DFT results

[PBEsol+DMFT] Rb2CrH5 in P4/mmm (remark: not the ground state): maximum dynamically screened moment of a d shell in the paramagnetic state = 3.350 Bohr magnetons, largest instantaneous d-shell magnetic moment = 3.522 Bohr magnetons
[AM05] PdSiTi in P-62m, no. 189: N(E) within ~0.4 eV of EF = 0.646 states/eV per atom
[DFT (PBEsol)] AsSc4Se4 in I4/m, no. 87, (001) face, 8.1 Å thick: work function = 3.9 eV
[DFT (PBEsol)] Au3In5Sb in Imm2, no. 44: N(E) within ~0.2 eV of EF = 0.318 states/eV per atom, arithmetic mean of the Voigt and Reuss shear moduli = 20.18 GPa, Hill Young's modulus EH = 55.51 GPa, Poisson's ratio (Voigt–Reuss–Hill average) = 0.375, polycrystalline P-wave velocity = 3.177 km/s, polycrystalline shear wave velocity = 1.419 km/s
[r2SCAN+D3(BJ)-ATM] GaN2Sc in C2/m, no. 12, neutral vacancy on the N sublattice (next to 2 Ga and 4 Sc), 32-atom simulation cell: calculated largest energy gap near the Fermi level = 0.840 eV, calculated electronic gap between occupied and empty levels = 0.000 eV
[HSE06 hybrid DFT] orthorhombic MgGeN2 in Pna21, As substituting for N (site 2 of 2), 1 in 16: lattice parameter along the a axis = 5.621 Å, b-axis lattice constant = 6.689 Å, length of lattice vector c = 5.233 Å, mean distance between the dopant and its 4 nearest neighbours = 2.363 Å, relative change in volume per atom = 5.113 %
[r2SCAN meta-GGA] As2BiSeY4 in P2/m, no. 10, neutral antisite Y on the Bi sublattice, 32-atom cell, chemical potentials of the pure elements: E_form = 6.4 eV
[HSE06 hybrid DFT] CuGaPd2Sc4 in R-3m, no. 166, neutral antisite Pd on the Sc sublattice (8-fold site), 32-atom cell, chemical potentials of the pure elements (remark: doubtful: it includes the strain energy of another functional's geometry): E_form = 0.3 eV